First-principles data

compound, symmetry, functional, remark, result
Ca2BeGe2O7, P-421m, DFT (PBEsol), -, density ρ 3.93 g/cc
Li2O4PbSi, Pmn21, DD-r2SCANH with spin-orbit coupling, -, computed bandgap 5.18 eV
B4HfMn, Cmmm, DFT (r2SCAN), -, density ρ 8.76 g/cc; E_coh 6.39 eV/atom; total density of states (TDOS) at E_F 0.191 per eV per atom
YAcSe3, Pnma, DFT (r2SCAN), -, density ρ 6.15 g/cc; E_coh 5.35 eV/atom
AgBaCuS2, I-4m2, DFT (r2SCAN), without LO-TO splitting, maximum zone-center phonon frequency (no LO-TO splitting) 276 cm-1
CaIrSi3, I4mm, DFT (r2SCAN), -, ρ(300 K) 33.2 μΩ-cm
Be2MgP2, P-3m1, DFT (r2SCAN), -, magnetization M 0.00 μB per atom
Co2NaP2, I4/mmm, "phonons alone in r2SCAN, at 300 K", -, electronic mean free path ℓ at T = 300 K calculated with r²SCAN 9.6 nm
LiScTe2, P-3m1, r2SCAN+rVV10, without LO-TO splitting, maximum zone-center phonon frequency (no LO-TO splitting) 316 cm-1
Ba2GeO12Sr2Ti3, R-3m, DFT (r2SCAN), -, electronic contribution to the dielectric constant from r2SCAN 4.86
F7SrTa, P21/m, DFT (r2SCAN), -, density ρ 5.66 g/cc; formation energy with respect to competing phases -102 meV per atom; E_coh 5.60 eV/atom
Ba2HfGeO6, Fm-3m, hybrid DFT (HSE06), -, computed minimum direct band gap 5.88 eV